Task: estimate the HSE06 result for Si_C near the SiO2/4H-SiC polar-face interfaces (model 3) (SiO2/4H-SiC(000-1) (C face) interface 2, site in the 4H-SiC 0.5 Å from the interface, 4 Si neighbours) (remark: one site in one model; one charge is only metastable; includes a wider rearrangement of the stack; not converged with the cell's size; this method missed its lab check; includes rebonding).
Answer: ε_vert(+2 → +1) − E_VBM of 4H-SiC 2.35 eV, relaxation energy after the vertical transition from charge +2 to +1 2.66 eV and ΔQ (+2/+1) 15.2 amu^½ Å

Q: What does HSE06 give for the Si vacancy near the interface of an Al2O3 layer on 4H-SiC(0001) (Al2O3/4H-SiC(0001) (Si face) interface 1, site in the 4H-SiC 5.9 Å from the interface, 4 C neighbours) (remark: one site in one model; one charge is only metastable; this method missed its lab check)?
A: The ε_vert(-3 → -4) − E_VBM of 4H-SiC is 3.56 eV, the relaxation energy after the vertical transition from charge -3 to -4 is 0.39 eV, the ε_vert(-4 → -3) − E_VBM of 4H-SiC is 2.77 eV, the relaxation energy after the vertical transition from charge -4 to -3 is 0.39 eV and the ΔQ (-3/-4) is 0.9 amu^½ Å.